First-principles data

crystal  symmetry  system  method  remark  result
bare amorphous Al2O3  -  C atom (bonded to 3 H and C) of intact adsorbed acetic acid, coverage 0.90 per nm²  HSE06 ΔSCF on r2SCAN+rVV10 geometries  one small patch, and a learned potential made the glass; at best metastable, as a reacted form is lower  BE(C 1s) relative to E_vac of the surface prior to adsorption (single-line experimental calibration) 292.01 eV
amorphous In-Ga-Zn-O (In:Ga:Zn = 4:2:3)  -  O atom (of a hydroxyl; neighbours In at 2.13 Å (which has 5 O), Zn at 2.16 Å (4 O), In at 2.22 Å (5 O); H at 0.976 Å; 0.98 Å from the defect) at interstitial H (charge +1; as a hydroxyl; nearest metals In at 2.6 Å, In at 2.7 Å, Zn at 2.9 Å, In at 3.2 Å and In at 3.3 Å)  LAK with a full core hole on r2SCAN geometries  such values missed their lab check; a learned potential made the glass  change in oxygen K-edge X-ray absorption onset energy from that of the same atom without the defect 2.60 eV; O K-edge NEXAFS centroid shift referenced to the same atom without the defect 0.97 eV
N on C's site near the interface of nitrided SiO2 on the polar faces of 4H-SiC  -  depth 3.8 Å into 4H-SiC measured from interface 1, the (0001) Si face of 4H-SiC facing nitrided SiO₂  TASK  one site in one model; shallow levels aren't counted  stable charge state at the VBM of 4H-SiC 1 e; stable defect charge in the n-type limit (E_F = E_CBM) of 4H-SiC -1 e
Si₂Ti  Fddd  Sb interstitial  optB86b-vdW on r2SCAN geometries  not checked against measurements; it pushes an atom of Si off its site  dissolution energy of Sb, referenced to bulk Sb 3.20 eV
gaseous BMe3(OMe2)⁺  -  doublet, cation of: (dimethyl ether)trimethylboron  ωB97X-D3(BJ)  -  largest angle subtended at B by C and O 115 °
interstitial O near the interface of amorphous Al2O3 on amorphous InGaZnO4  -  4.4 Å into the amorphous InGaZnO4 from interface 1, bonded to 2 O at charge +2, bonded to 2 Ga + 1 Zn at charge -2  DFT-HSE06  one site in one model; the glass itself may hold the carrier; includes a wider rearrangement of the stack; the defect moves or rebonds away from this site; its depth differs with its charge; this method missed its lab check; includes rebonding  1D configuration coordinate offset ΔQ, charge states +2/0 32.2 amu^½ Å
substitutional Ga solute at the (221)[11̄0] Σ9 symmetric tilt grain boundary of fcc Al  -  0 K tensile test normal to the grain boundary with no lateral cell relaxation, one Ga atom for every 0.48 nm² of boundary, 80-site bicrystal model measuring 5.6 Å in its narrowest direction with a boundary every 14 Å  DFT-r2SCAN  a rearranged structure's, as it gave way in part first, so it may depend much on the loading steps  mean lateral stress at the peak normal stress (tension positive) 8.4 GPa; shear stress on the boundary plane at the highest normal stress 0.0 GPa
Se-doped InN (P63mc, 6.25% of N sites substituted, 2.0×10²¹ cm⁻³)  -  periodically doped with neutral impurities, r2SCAN cell parameters from before doping, excluding SOC  DFT-r2SCAN  not checked against measurements  electron Fermi energy (E_F − E_c) with the donors replaced by host atoms and their electrons compensated by jellium 2.067 eV
AsB  F4̄3m  [111] compression with full transverse and shear relaxation  DFT-r2SCAN  -  transverse strain perpendicular to the loading direction and to [11̄0] at 23.1% compressive strain 5.7 %; transverse strain perpendicular to the loading direction and to [11̄0] at 23.6% compressive strain 6.1 %; transverse strain perpendicular to the loading direction and to [11̄0] at 24% compressive strain 6.5 %; transverse strain perpendicular to the loading direction and to [11̄0] at 24.5% compressive strain 6.9 %; transverse strain perpendicular to the loading direction and to [11̄0] at 25% compressive strain 7.4 %; transverse strain perpendicular to the loading direction and to [11̄0] at 26% compressive strain 9.0 %
Si–N bond cleavage in water of the SiON model cluster Si(OSiH₃)₂(NH₂)–NHSiH₃ by two equivalents of HF  -  reactants plus 3 explicit H2O, preformed etchant complex conc. 1 M, associative mechanism  r2SCAN-D4/SMD//B3LYP-D4  this method missed its lab check; the change with temperature is unreliable; probably overstates the barrier, as another protonated group would leave first; rough, as its top isn't a saddle; ωB97M-V's Si-N barriers are far below those from measured etch rates  lg(k/s⁻¹) per bond from Eyring theory at 80 °C and c(preassociated etchant) = 1 mol/L 9.2
elementary step N₂H₄* → NH₂NH* + H* on PF₃-covered Rh(111) with 3.0 preadsorbed PF₃ per nm²  -  A = 1.01 nm²  r2SCAN+rVV10//rev-vdW-DF2  not checked against measurements; the slab's lower magnetic state isn't used  energy of reaction with all species adsorbed separately -0.38 eV
cubic O₃Y₂  -  complex of a N substitutional on O and an Y-site vacancy, charge -1, spin 1/2, on the Y site with 6 O at a mean 2.28 Å, about C1 symmetry, nucleus: Y with 5 O at 2.14 to 2.29 Å, 3.48 Å from the atom with the most spin  DFT-HSE06  this charge is never the stable one  spin density integrated over the atom's Voronoi cell 0.005 electrons; p-orbital spin population in the atom's PAW sphere 0.001 electrons; d contribution to the site's PAW-sphere spin magnetisation 0.001 electrons
amorphous In-Zn oxide (In:Zn = 1:2)  -  Zn atom (bonded to 5 O; 2.53 Å from the defect) at interstitial H (charge +1; as a hydroxyl; nearest metals Zn at 2.4 Å, Zn at 2.5 Å, Zn at 2.6 Å, Zn at 2.7 Å and In at 2.7 Å)  DFT-r2SCAN  not checked against measurements; a learned potential made the glass; without the cell's charged background, about 0.2 eV higher per unit of positive charge; with the core hole its sign may differ  ΔE_B(Zn 1s, initial state) with respect to the pristine-film Zn average -0.02 eV; initial-state chemical shift of the Zn 1s XPS binding energy from the same atom's defect-free value 0.14 eV
beta-Ga₂O₃  -  K substitutional on Ga, charge -1, spin 1/2, on the Ga site with 6 O at a mean 2.00 Å, about C1 symmetry, nucleus: Ga with 6 O at 1.94 to 2.08 Å, 4.13 Å from the atom with the most spin  r2SCAN on HSE06 geometries  this charge is never the stable one; the isotropic part lacks core polarization; in a test radical the isotropic part was over 25% off the all-electron value  isotropic hf interaction constant a of ⁶⁹Ga -16.5 MHz; anisotropic part (A∥ − a_iso)/2 of the ⁶⁹Ga hyperfine interaction 1.22 MHz
(Mg, Hf)-codoped w-AlN with Mg on 16.7% and Hf on 16.7% of cation sites  -  (0001) film, biaxial strain ε = -1%, one Al₃₂Mg₈Hf₈N₄₈ quasirandom cell, lowest-lying unconstrained +P to −P path found, 48 f.u.  DFT-r2SCAN  not checked against measurements  activation barrier for ferroelectric switching 66.8 meV per formula unit
reaction Al(Me-amd)I* → AlI* + Me-amd* on Al-terminated Ni2Al3(10-11)  -  Me-amd: N,N'-dimethylacetamidinate  harmonic transition-state theory on optB88-vdW//rev-vdW-DF2  the same calculation in rev-vdW-DF2 missed its lab check on barriers  log10 of the forward rate constant in s⁻¹ at 200 °C 5.3; log10 of the forward rate constant in s⁻¹ at 300 °C 6.9; log10 of the forward rate constant in s⁻¹ at 400 °C 7.9; log10(k_rev/s⁻¹) at 300 °C, per site at unit coverages 6.3